Simulation summary

monoclinic Co5Ge2Si3 (C2/m)
functional: DFT-PBEsol
electronic DOS in a window of about ±0.2 eV centered on the Fermi energy: 0.562 states/eV per atom
spin polarisation in the vicinity of the Fermi level: -1.74 %
largest local spin magnetic moment μ_spin: 0.556 Bohr magnetons

MoRuN2 (P3m1), at 15 GPa
functional: DFT (r2SCAN)
electronic DOS in a window of about ±0.2 eV centered on the Fermi energy: 0.627 states/eV per atom

Cd2STe (R-3m)
functional: DFT-PBE
electronic DOS in a window of about ±0.2 eV centered on the Fermi energy: 0.261 states/eV per atom
average electron speed at the Fermi level: 4.775 10⁵ m/s

rhombohedral In2Ga2NSb3 (R3m)
functional: DFT (r2SCAN)
electronic DOS in a window of about ±0.2 eV centered on the Fermi energy: 0.202 states/eV per atom

cubic AuIn2 (Fm-3m)
functional: BLYP+SOC
electronic DOS in a window of about ±0.2 eV centered on the Fermi energy: 0.395 states/eV per atom
average electron speed at the Fermi level: 10.48 10⁵ m/s

anti-CdI2-type Ag2O
functional: LAK
electronic DOS in a window of about ±0.2 eV centered on the Fermi energy: 0.596 states/eV per atom
average electron speed at the Fermi level: 3.195 10⁵ m/s

FeSi-type PtAl, pressurized to 12 GPa
functional: DFT (r2SCAN)
remark: doubtful
electronic DOS in a window of about ±0.2 eV centered on the Fermi energy: 0.137 states/eV per atom

antiperovskite Cr3GaN
functional: DFT-PBEsol
electronic DOS in a window of about ±0.2 eV centered on the Fermi energy: 1.000 states/eV per atom